Computed values

r²SCAN gives Hf2Sn in P6_3/mmc a G-modulus of 60 GPa and a modulus of elasticity in tension of 155 GPa.
r²SCAN gives SmPdSb2 in P4/nmm a mass per unit volume of 8.54 g/cm^3, a formation energy ΔEcp relative to the most competing phases of 37 meV atom⁻¹ and a Fermi-level density of states of 0.58 per eV per atom.
r²SCAN gives RhAs2 in P2_1/c a mass per unit volume of 8.01 g/cm^3, a formation energy ΔEcp relative to the most competing phases of -64 meV atom⁻¹ and an E_coh of 4.29 eV per atom. Experimentally, it has a density of 8.127 g/cm³ (arsenopyrite, 298 K).
r²SCAN predicts that Sc5Ge4 in Cmce has a bulk modulus B0 of 88 GPa.
Boltzmann equation in r2SCAN gives orthorhombic CaHfO3 in Pnma a coherence fraction κC/(κP + κC) at room temperature from r2SCAN BTE calculations of 10.14 %, a κL anisotropy (max/min) at room temperature from the r²SCAN phonon BTE of 1.17, a minimum principal component of κph(300 K) from the BTE at the r²SCAN level of 4.47 W/mK, a mean phonon Γ/ω at room temperature (r2SCAN BTE) of 2.34 % and an average lattice thermal conductivity at room temperature (r2SCAN) of 4.91 W/mK.
HISS predicts that ZnSe has a theoretical Eg (HISS) of 2.92 eV and a theoretical difference between the lowest direct and fundamental band gaps (E_dir − Eg) in HISS of 0.00 eV. When it is measured, the band gap is 2.69 eV (bulk, UV-Vis absorption).
r2SCAN+rVV10 predicts that the (114) surface of Ni7InAs2 in I4/mmm (spin-unpolarized) has a surface energy σ of 1.63 J/m2.
PBEsol predicts that the (201) surface of Sc4Sb3S in Cmmm has a workfunction of 4.00 eV.
r²SCAN gives the (112) surface of V3B4 in Immm a surface energy σ of 3.05 J/m2.
Boltzmann equation in the hybrid HSE06, with V's mass set to 200 gives V(PO4)F in C2/c (temperature: 300, mass of: V, mass: 200.0) (remark: without scattering by spins) a HSE06 phonon thermal conductivity in the b direction at room temperature from Boltzmann transport theory with one element's mass artificially altered of 4.29 W/mK and a c-axis lattice thermal conductivity κl at room temperature from Boltzmann transport with the HSE06 hybrid functional and a modified mass for one element of 10.79 W/mK.
Boltzmann equation in r2SCAN+rVV10 gives CdAs2 in I4_122 a κL anisotropy (max/min) at room temperature from the r²SCAN phonon BTE of 2.03, a minimum principal component of κph(300 K) from the BTE at the r²SCAN level of 2.72 W/mK, a r2SCAN+vdW average phonon linewidth-to-frequency ratio at room temperature of 1.8 % and a direction-averaged lattice contribution to the thermal conductivity at room temperature from Boltzmann transport theory at the r2SCAN level of 3.65 W/mK.
r2SCAN+rVV10 gives La2PbGe2 in Cmmm a formation energy of -0.85 eV per atom.
r²SCAN gives Li4TaNb3O12 in R3 a G-modulus of 72 GPa and a modulus of elasticity in tension of 181 GPa.
r²SCAN predicts that LiY6Ni2 in Immm has a magnetization M of 0.04 μ_B/atom.
r2SCAN's bands fitted to HSE06's (with spin-orbit coupling) gives K2ZnTe2 in Ibam a HSE06 band gap of the underlying bands, including spin–orbit coupling of 2.66 eV.
Boltzmann equation in PET-MAD, on a structure that the potential relaxed and DFT didn't predicts that MgSiN2 in Pna2_1 (temperature: 300) has an average lattice thermal conductivity at room temperature from the Boltzmann transport equation with a machine-learned potential of 48.49 W/mK, a MLIP-BTE lattice thermal conductivity κL in the best-conducting direction at room temperature of 49.80 W/mK, a MLIP-BTE phonon thermal conductivity at room temperature, minimised over all directions of 46.35 W/mK, a MLIP-based Boltzmann-transport lattice thermal conductivity anisotropy (highest/lowest direction) at room temperature of 1.07, an average lattice thermal conductivity without isotope scattering at room temperature from the Boltzmann transport equation with a machine-learned interatomic potential of 50.54 W/mK and a mean relative phonon linewidth at room temperature (BTE, machine-learning potential) of 0.47 %.
r2SCAN+DMFT at 600 K with a fixed double counting, paramagnetic, with an assumed rate for phonons predicts that FeCoB2 in Pmc2_1 has a DMFT-calculated specific electrical resistance at 600 K of 148 μΩ cm.
r2SCAN+rVV10 gives TiSnO4 in Cmm2 a G-modulus of 102 GPa and a modulus of elasticity in tension of 261 GPa.
r²SCAN predicts that AuAsO4 in C2/c has a lattice thermal conductivity along the a axis at room temperature from the Boltzmann transport equation with r2SCAN of 11.29 W/mK, a r2SCAN lattice thermal conductivity κL in the b direction at room temperature from the phonon Boltzmann equation of 3.92 W/mK, a κL,c(300 K) from DFT (r2SCAN) + phonon BTE of 10.34 W/mK, a mean free path above which phonons carry half of the heat at room temperature (Boltzmann transport, r²SCAN) of 40.3 nm, a κL (avg., isotopically pure, 300 K, r2SCAN-BTE) of 8.42 W/mK and a r2SCAN BTE 4ph share of heat-carrying phonon scattering at room temperature of 28.0 %.
r²SCAN predicts that the (100) surface of CsSbS2 in P2_1/c has an ionization potential of 4.87 eV.
AMSET without the carriers' screening of phonons (r2SCAN's bands fitted to HSE06's, with spin-orbit coupling) predicts that Cu2Al2Te3S in C2 has a relative contribution of polar optical phonons to hole scattering in the pure crystal at 600 K of 95 %, a best-to-worst-axis S²σ ratio at 600 K from AMSET, at the hole concentration that maximises the best-axis S²σ of 1.4, an AMSET best-axis power factor S²σ at optimal hole doping at 600 K of 20.0 μW/(cm K²), an AMSET-predicted p-type electrical conductivity at a carrier density of 10¹⁹ cm⁻³ and T = 600 K of 41 S/cm and a μh (p = 10¹⁹ cm⁻³, 600 K, AMSET) of 25 cm² V⁻¹ s⁻¹.
HSE06 predicts that GaVO4 in I-4 has a theoretical smallest direct band-gap energy Eg,dir of 5.51 eV, a mass per unit volume of 2.50 g/cm^3 and a formation energy ΔEcp relative to the most competing phases of -23 meV atom⁻¹.
r²SCAN gives MgMn2O4 in I4_1/amd a maximum local magnetic moment of 3.24 μ_B, a magnetic polarization J of 0.00 T and an energy by which FM order is favored over the best competing order of -70 meV per magnetic atom. In the lab, MgMn2O4 (phase not stated) shows a saturation moment per atom of 0.029 μB (4.2 K, approximate).
Boltzmann equation in r2SCAN+U predicts that Zn2NiTa2O8 in C2/c (remark: without scattering by spins) has a κ_lat anisotropy ratio (max/min) at room temperature from BTE calculations using r2SCAN with a Hubbard U correction of 1.65, a smallest principal value of the lattice thermal conductivity tensor at room temperature from the Boltzmann transport equation with r²SCAN+U of 3.64 W/mK and an average lattice thermal conductivity at room temperature (r2SCAN+U) of 4.53 W/mK.